cubic CaO (Pm3̄m) by DFT-HSE06 -> calculated energy gap 4.5 eV [experiment: CaO (rocksalt, Fm-3m): band gap 6.9 eV]